First-principles data

orthorhombic La2ZnSb (Amm2, #38)
functional: r²SCAN+rVV10
average Bader volume per La atom: 27.1 Å^3
average Bader volume per Zn atom: 26.8 Å^3
average Bader volume per Sb atom: 36.8 Å^3

Na5CeS4 (Immm)
functional: r²SCAN+rVV10
average Bader volume per Na atom: 10.4 Å^3
average Bader volume per Ce atom: 20.9 Å^3
average Bader volume per S atom: 42.2 Å^3